At the B2GP-PLYP-D3(BJ)//ωB97X-D3(BJ) level, the reaction AuCl(PF3)(g) → AuCl(g) + PF3(g) (remark: not checked against measurements) shows a bond dissociation energy (BDE) at 0 K of 2.46 eV.

According to r2SCAN-D4//ωB97X-D3(BJ), the gas-phase dissociation TiCp2Cl → TiCpCl + Cp (remark: not checked against measurements) has a bond dissociation energy (BDE) at 0 K of 3.61 eV.

At the r2SCAN-D4//ωB97X-D3(BJ) level, F atom loss from gaseous BiF5 to form BiF4 (remark: not checked against measurements) shows a bond dissociation energy (BDE) at 0 K of 2.53 eV.

According to PBE0-D3(BJ)//ωB97X-D3(BJ), the gas-phase dissociation MoCp2Br → MoCpBr + Cp (remark: not checked against measurements) has a bond dissociation energy (BDE) at 0 K of 3.57 eV.

At the PBE0-D3(BJ)//ωB97X-D3(BJ) level, the gas-phase dissociation Ir(Me-amd) → Ir + Me-amd (Me-amd: N,N'-dimethylacetamidinato) (remark: not checked against measurements; includes a large, rough spin-orbit shift) shows a bond dissociation energy (BDE) at 0 K of 2.92 eV.

At the PBE0-D3(BJ)//ωB97X-D3(BJ) level, the gas-phase dissociation InMe(NH3) → InMe + NH3 (remark: not checked against measurements) shows a bond dissociation energy (BDE) at 0 K of 0.34 eV.

According to PBE0-D3(BJ)//ωB97X-D3(BJ), the gas-phase dissociation SiMe(NEt2) → SiMe + NEt2 (remark: not checked against measurements) has a bond dissociation energy (BDE) at 0 K of 3.82 eV.

At the r2SCAN-D4//ωB97X-D3(BJ) level, the gas-phase dissociation InHMeCl → InHCl + CH3 (remark: not checked against measurements) shows a bond dissociation energy (BDE) at 0 K of 2.41 eV.

According to CCSD(T)//ωB97X-D3(BJ), the gas-phase dissociation TMDSO → CH3SiH(O)CH3 + SiHMe2 (parent molecule: 1,1,3,3-tetramethyldisiloxane) (remark: not checked against measurements) has a bond dissociation energy (BDE) at 0 K of 5.85 eV.

According to PBE0-D3(BJ)//ωB97X-D3(BJ), O atom loss from gaseous TeO2F2 to form TeOF2 (remark: not checked against measurements) has a bond dissociation energy (BDE) at 0 K of 1.75 eV.

According to ωB97M-V//ωB97X-D3(BJ), the gas-phase dissociation CrCp → Cr + Cp (remark: not checked against measurements) has a bond dissociation energy (BDE) at 0 K of 2.51 eV.

At the CCSD(T)//ωB97X-D3(BJ) level, the gas-phase dissociation NBr → N + Br (remark: not checked against measurements) shows a bond dissociation energy (BDE) at 0 K of 2.02 eV.

At the B2GP-PLYP-D3(BJ)//ωB97X-D3(BJ) level, the gas-phase dissociation SnH3(CF3) → SnH2(CF3) + H (remark: not checked against measurements) shows a bond dissociation energy (BDE) at 0 K of 3.15 eV.

According to CCSD(T)//ωB97X-D3(BJ), O atom loss from gaseous MoO(OH)2 to form Mo(OH)2 (remark: not checked against measurements; some of this molecule's thresholds have a large triples correction; a ground state's spin is unsure) has a bond dissociation energy (BDE) at 0 K of 6.81 eV.

At the ωB97M-V//ωB97X-D3(BJ) level, the gas-phase dissociation HfCp(NMe2)3 → Hf(NMe2)3 + Cp (remark: not checked against measurements) shows a bond dissociation energy (BDE) at 0 K of 4.46 eV.

At the PBE0-D3(BJ)//ωB97X-D3(BJ) level, the gas-phase dissociation CuCl(NCMe) → Cu(NCMe) + Cl (NCMe: acetonitrile) (remark: not checked against measurements) shows a bond dissociation energy (BDE) at 0 K of 5.04 eV.